Simulation summary

compound; symmetry; method; result
PbNiLaH2; #194; r²SCAN; total magnetic moment per atom 0.0 μB per atom
TlGeCl3; #161; r2SCAN, of the electrons alone, at long wavelengths; "real part of the refractive index 1.912; double refraction 0.056"
LaPdGa2; Cmcm; r²SCAN; "volumetric mass density 7.88 g/cm³; E_compound − E_competing phases 53 meV atom⁻¹; cohesive energy 4.23 eV atom⁻¹; DOS at EF 0.63 per eV per atom"
Tc2ZrHf; #225; r²SCAN; "volumetric mass density 11.12 g/cm³; E_compound − E_competing phases 0 meV atom⁻¹; cohesive energy 6.59 eV atom⁻¹; DOS at EF 0.81 per eV per atom"
Zn3Rh2Y; #35; PBEsol; "wavenumber of the lowest optical phonon at the Γ point 31 cm-1; ω_max(Γ) without LO-TO splitting 291 cm-1; frequency ω for in-phase motion of yttrium and its periodic copies 105 cm-1"
Pt3Ta; #11; r2SCAN+rVV10; total magnetic moment per atom 0.0 μB per atom
Rb2ZrSCl4; P4/mmm; r²SCAN; V/N 32 Å³ per atom
InSnSeCl; Pmn21; r²SCAN; electron effective mass m* 0.23 m₀
Pt3NaB2; #191; r²SCAN; V/N 14 Å³ per atom
InCaBr3; #63; an optimally tuned hybrid (PBE-based); "SR exact-exchange weight from optimal tuning 45.3 %; spread of the Wannier function used for tuning 1.95 Å²"
SiNCl; Pmmn; r²SCAN; electronic part of the relative permittivity (εel) 3.26
LiCl; P63mc; r²SCAN; "maximum electromechanical coupling coefficient k_t² 8.2 %; highest longitudinal piezoelectric charge constant 18.2 pC/N; maximum longitudinal piezoelectric stress coefficient 0.38 C m⁻²; largest thin-film transverse piezoelectric coefficient e31,f 0.36 C m⁻²; maximum piezoelectric voltage constant g33 354.1 mV m/N; (e31,f²/ε)_max 2.9 GPa"